DFT results

| Formula | Symmetry | Functional | Magnetic moment [μB/atom] |
|---|---|---|---|
| hexagonal LaCo$_{3}$Sn$_{2}$ | #194 | DFT-r2SCAN | 0.0 |
| monoclinic Tl$_{2}$Cu$_{3}$RhF$_{12}$ | #12 | DFT-r2SCAN | 0.1 |
| RbNaCo2Cl8 | P1 | r2SCAN+U+rVV10 | 0.0 |
| trigonal Ti$_{3}$NbSn$_{2}$ | #164 | DFT-r2SCAN | 0.0 |
| hexagonal Ba$_{3}$AmRu$_{2}$O$_{9}$ | #194 | DFT-r2SCAN | 0.1 |
| CrPd14Te | P4/mmm | DFT-r2SCAN | 0.2 |
| tetragonal GaTaVO$_{6}$ | #102 | r2SCAN+U | 0.0 |
| monoclinic CoZnSn | #11 | DFT-r2SCAN | 0.4 |